When SrLaMgRuO6 (space group Pc, No. 7) is calculated with HSE06 (remark: without scattering by spins), the κ_L along a at 300 K (HSE06, BTE) is 3.75 W/mK, the HSE06 phonon thermal conductivity in the b direction at 300 K from Boltzmann transport theory is 3.14 W/mK, the BTE-predicted c-direction phonon thermal conductivity κ_ph at 300 K in HSE06 is 3.69 W/mK, the mean phonon thermal conductivity κ_ph at 300 K for isotopically pure material (Boltzmann transport, HSE06) is 3.45 W/mK and the lattice thermal conductivity (LTC) along the highest-LTC direction, HSE06-BTE, 300 K is 3.82 W/mK.
Experimentally, YAlO3 (Pnma) has a thermal conductivity of 11 W/(m K) (orthorhombic). We ran HSE06 on YAlO3 (space group Pnma, No. 62) and found that its κ_L along a at 300 K (HSE06, BTE) is 9.56 W/mK, its HSE06 phonon thermal conductivity in the b direction at 300 K from Boltzmann transport theory is 11.88 W/mK, its BTE-predicted c-direction phonon thermal conductivity κ_ph at 300 K in HSE06 is 11.40 W/mK, its κ-weighted median phonon MFP (HSE06, BTE, 300 K) is 73.1 nm, its mean phonon thermal conductivity κ_ph at 300 K for isotopically pure material (Boltzmann transport, HSE06) is 10.98 W/mK and its relative weight of the four-phonon channel in the scattering of phonons that carry heat, from HSE06-based Boltzmann transport at 300 K is 3.6 %.